Calculated properties

Sc$_{3}$RhCo$_{2}$ in P4/mmm, (110) face, 8.8 Å film by hybrid DFT (HSE06) (remark: doubtful: it includes the strain energy of another functional's geometry) => surface energy γ 1.77 J m-2
ScBiO$_{3}$ in Pnma, (001) face, 11.1 Å film by DFT (r2SCAN) => electron affinity χ 2.56 eV
Cs$_{2}$PaF$_{7}$ in C2/c, (001) face, 3.5 Å film by DFT (r2SCAN) => average nearest-neighbor distance 2.303 Å, slab thickness between the outermost nuclei 4.122 Å, minimum distance between any two atoms 2.089 Å
Mn$_{2}$GeSe$_{4}$ in I-42m, (101) face, 10.1 Å film by DFT (PBEsol) (remark: not the ground state) => net magnetic moment μ 1.43 μ_B/atom
Y$_{2}$SiS in I4$_{1}$/amd by DFT (LDA) => electronic DOS in a window of about ±0.4 eV centered on the Fermi energy 0.267 states/eV per atom
Pt$_{2}$Te$_{3}$ in R-3m by r2SCAN+D3(BJ) => electronic DOS in a window of about ±0.4 eV centered on the Fermi energy 0.288 states/eV per atom
In$_{5}$AlAs$_{6}$ in P3m1, neutral indium-site vacancy (site 4 of 5), 36-atom cell, from the pure elements by DFT (PBEsol) => formation energy E$_{f}$ 3.09 eV
disodium diselenide in P6$_{3}$/mmc, selenium-site chlorine, 1 in 16 by DFT (r2SCAN) (remark: doubtful) => total spin magnetic moment of the cell 1 μ_B, largest local spin magnetic moment μ$_{spin}$ 0.560 μ_B